DFT results

Calculations on the (213) surface of Na2Ir2O7 (sodium iridium oxide) (I41md, No. 109) with r2SCAN meta-GGA yield an E_surf of 1.03 J m-2.
Calculations on RbNa2VO4 (rubidium sodium vanadium oxide) (I-42m, No. 121) with r2SCAN meta-GGA yield an atomic volume of 15.6 Å³ per atom.
Calculations on Sc2TiWN5H (P1, No. 1) with r2SCAN meta-GGA yield a magnetic moment of 0.00 μ_B/atom.
With HSE06 hybrid DFT, we obtain for hexagonal yttrium indium oxide (P63cm, No. 185) a theoretical lowest direct bandgap of 3.87 eV.
With r2SCAN meta-GGA, we obtain for the (012) surface of HgZn2Si3As6 (C2, No. 5) an E_surf of 0.71 J m-2.
With r2SCAN meta-GGA, we obtain for Ba6Mg2MnHfMo2O18 (Immm) an atomic volume of 13.3 Å³ per atom.
With r2SCAN+rVV10, against HSE06's band edges, we obtain for sodium substituting for cadmium (Na_Cd) in Cd3Zn2TeSe4 (Imm2, No. 44) a depth of the defect's deepest level from the nearer band edge of 0.50 eV, an EA − EV of 0.50 eV, a classical capture barrier of 0.16 eV and an acceptor-related emission peak energy of 0.45 eV.
With r2SCAN meta-GGA, we obtain for KCa2La2BiFe2TiO12 (P-1) a ΔEf of -2.72 eV atom⁻¹.
With r2SCAN, against HSE06's band edges, we obtain for P on S's site in Li2CdSiS4 (Pmn21) a donor level below the CBM of 2.49 eV, an EA − EV of 2.04 eV, a depth of the defect's deepest level from the nearer band edge of 1.82 eV, an acceptor-related emission peak energy of 1.45 eV and a classical capture barrier of 0.88 eV.
Calculations on InAl3N4 (I-42m) with HSE06 hybrid DFT yield a theoretical lowest direct bandgap of 3.77 eV and a theoretical band gap with SOC of 3.76 eV.
With r2SCAN meta-GGA, we obtain for LuTi30C31 (lutetium titanium carbide) (R-3, No. 148) a magnetic moment of 0.00 μ_B/atom.
With r2SCAN+rVV10, we obtain for the (001) surface of NaBa4AgAs2Te2 (Pmmn, No. 59) an E_surf of 0.48 J m-2.
With DFT (PBEsol), we obtain for Fe7Rh2Ga (P4/mmm) an atomic volume of 11.9 Å³ per atom.
With r2SCAN meta-GGA, we obtain for a neutral aluminum vacancy defect (Vac_Al) in Li3CuMgBeAl4Se2S8 (P1, No. 1) (Al-rich limit) a formation enthalpy of 4.19 eV.
Calculations on Cs2Ba3Mo3Re2O20 (I-4, No. 82) with r2SCAN meta-GGA yield an elongation of the equilibrium morphology of 1, a degree of flatness of the equilibrium particle shape of 5.68, a Wulff area ratio A_{hkl}/A_total for the dominant form of 72 % and a formation energy at a particle size of 5 nm of -2.419 eV atom⁻¹.
With r2SCAN+rVV10, we obtain for SrCaCuH5 (Ama2) a ΔEf of -0.54 eV atom⁻¹.